DFT results

crystal & symmetry & case & theory & remark & result & experimental value \\
\hline
orthorhombic ZnHgBeS$_3$ & Imm2 & - & PET-OMAD-S (machine-learned potential) & - & cell volume per atom 19 Å³ per atom & - \\
orthorhombic Sn$_2$Cu(100) surface & Pnma & thickness t = 5.3 Å & HSEsol & - & calculated energy band gap 0.0 eV & - \\
NbPt3Al2 & P4/mmm & - & PBEsol & - & incompressibility 222 GPa & - \\
rock-salt AlN & - & Zn on the Al site, on 1 of 16 sublattice sites & PET-OMat-S (machine-learned potential) & - & energy of substitution 4.1 eV & - \\
monoclinic HgCu$_2$Br$_3$I & Cm & neutral Br vacancy (site 2 of 2), 35-atom supercell & HSEsol & - & calculated largest energy gap near the Fermi level 1.331 eV; calculated occupied-unoccupied gap 0.286 eV; net μ$_{spin}$ per cell 1 μB; max. atomic spin moment m$_s$ 0.176 μB & - \\
tetragonal MnSr$_2$O$_3$F(100) surface & P4/nmm & thickness t = 9.5 Å & HSE06 & not the ground state & net magnetic moment μ 0.6 μB per atom & - \\
orthorhombic MgCaSrP$_2$(010) surface & Cmc2$_1$ & thickness t = 8.2 Å & TASK & - & valence band maximum below the vacuum level 2.6 eV & - \\
trigonal CrLaP$_2$O$_8$ & P-3 & Si on the P site, on 1 of 6 sublattice sites & TASK & - & net μ$_{spin}$ per cell 7.995 μB; max. atomic spin moment m$_s$ 2.796 μB & - \\
monoclinic SnGaBa$_2$As(100) surface & P2$_1$/m & thickness t = 15.0 Å & r2SCAN & - & ⟨d$_{NN}$⟩ 2.793 Å; height difference between the highest and lowest nuclei in the film 12.92 Å; shortest interatomic contact 2.388 Å & - \\
monoclinic AuLaOS & P2$_1$ & N on the O site (site 2 of 2), on 1 of 8 sublattice sites & AM05 & doubtful: it includes the strain energy of another functional's geometry & energy of substitution 4.9 eV & - \\
trigonal SnSc$_3$CN & P-3m1 & neutral Sc-on-Sn antisite defect, 36-atom supercell & SCAN+rVV10 & doubtful: the average over energy may be far from the value at the Fermi level itself, and can even change the other way & DOS within ~0.4 eV of E$_F$ 0.396 states/eV per atom & - \\
Mo$_3$S$_5$Te & - & two-dimensional crystal & HSE06 & doubtful & valence band maximum below the vacuum level 5.6 eV & - \\
orthorhombic MoWC$_2$(100) surface & Imm2 & thickness t = 7.2 Å & r2SCAN & - & surface energy γ 3.8 J/m² & - \\
tetragonal Co$_2$YSi$_2$(100) surface & I4/mmm & thickness t = 7.7 Å & SCAN+rVV10 & doubtful: it includes the strain energy of another functional's geometry & surface energy γ 2.6 J/m² & - \\
CsLaCdTe3 & Cmcm & - & EV93 & - & calculated largest energy gap near the Fermi level 2.187 eV; calculated occupied-unoccupied gap 2.187 eV & - \\
monoclinic MnTi$_2$Se$_4$S$_2$ & C2/m & - & HSE06 & - & DOS within ~0.4 eV of E$_F$ 0.116 states/eV per atom; DOS spin polarization near E$_F$ 67.48 %; max. atomic spin moment m$_s$ 3.517 μB & - \\
tetragonal Mn$_2$YGeSi(100) surface & I4mm & thickness t = 5.8 Å & PBEsol & - & net magnetic moment μ 0.8 μB per atom & - \\
hcp Ni & P6$_3$/mmc & Sn substitutional, on 1 of 36 sublattice sites & r²SCAN+rVV10 & doubtful & net μ$_{spin}$ per cell 22.38 μB & - \\
Fe4Pt5Ni4 & I4/m & (101) surface, 3.4 Å film & PBEsol & - & surface energy γ 2.4 J/m² & - \\
tetragonal Sn$_3$AuPd$_{12}$ & P4/mmm & neutral Sn vacancy (site 1 of 2), 32-atom cell, chemical potentials of the pure elements & r²SCAN+SOC & doubtful: it includes the strain energy of another functional's geometry & formation enthalpy 3.2 eV & - \\
orthorhombic Co$_2$LaSiN & Cmcm & - & r2SCAN & - & density 7.084 g cm⁻³; ⟨d$_{NN}$⟩ 2.120 Å; a 3.760 Å; cell parameter along the b axis 10.98 Å; lattice constant c 6.790 Å; mean Si–neighbor distance (6 nearest neighbors) 2.384 Å & - \\
tetragonal Sn$_2$Pd$_9$V & P4/mmm & In on the Sn site, on 1 of 4 sublattice sites & MS-PBEl & - & DOS within ~0.4 eV of E$_F$ 0.562 states/eV per atom; DOS spin polarization near E$_F$ 22.09 %; max. atomic spin moment m$_s$ 1.451 μB & - \\
benitoite-type BaSi$_4$O$_9$ & - & - & PBEsol+D3(BJ) & doubtful: it includes the strain energy of another functional's geometry & enthalpy of formation -2.9 eV atom⁻¹ & - \\
cubic TiNaCs$_2$Cl$_6$ & Fm-3m & - & PET-OMat-S (machine-learned potential) & - & cell volume per atom 29 Å³ per atom & - \\
β-Ga$_2$O$_3$ & C2/m & Cu on the Ga site (4-fold site), on 1 of 12 sublattice sites & PBEsol & - & net μ$_{spin}$ per cell 2 μB; max. atomic spin moment m$_s$ 0.817 μB & - \\
hexagonal AlZn$_3$Sc$_2$(10-10) surface & P6$_3$/mmc & thickness t = 9.1 Å & r2SCAN & - & ⟨d$_{NN}$⟩ 2.697 Å; height difference between the highest and lowest nuclei in the film 7.922 Å; shortest interatomic contact 2.464 Å & - \\
cubic WCs$_2$Br$_6$(111) surface & Fm-3m & thickness t = 12.2 Å & r2SCAN & - & ⟨d$_{NN}$⟩ 2.809 Å; height difference between the highest and lowest nuclei in the film 9.154 Å; shortest interatomic contact 2.534 Å & - \\
tetragonal TaNiO$_4$(110) surface & I4$_1$md & thickness t = 9.3 Å & SOGGA & - & max. atomic spin moment m$_s$ 0.767 μB & - \\
monoclinic BiSBr & P2$_1$/m & two-dimensional crystal, 2-layer & HSE06+D3 & - & valence band maximum below the vacuum level 7.0 eV & - \\
monoclinic Ge$_{10}$SnSi$_3$C$_2$ & Cm & - & r2SCAN & - & DOS within ~0.4 eV of E$_F$ 0.105 states/eV per atom; Ge$_5$Si$_2$C–Ge$_5$Sn$_2$C mixing energy (Cmm2 endmembers as reference) 17.41 meV atom⁻¹ & - \\
hexagonal Sc$_2$CS & P6$_3$/mmc & - & N12 & doubtful: it includes the strain energy of another functional's geometry & enthalpy of formation -1.2 eV atom⁻¹ & - \\
rhombohedral ScYO$_3$ & R-3 & - & HSE03+SOC & - & calculated energy band gap 6.0 eV & ScYO3 (phase not stated): band gap 5.8 eV (film, co-sputtered on Ge) \\